crystal  symmetry  theory  result
cubic TiRhSn (210)  F-43m, #216  r2SCAN  work function 4.36 eV
tetragonal MgCd2ZnS4  I-42m, #121  r2SCAN+rVV10  formation energy -1.03 eV/atom